Q: What does r²SCAN give for ZrMo5 in C2/m?
A: The compression modulus is 228 GPa.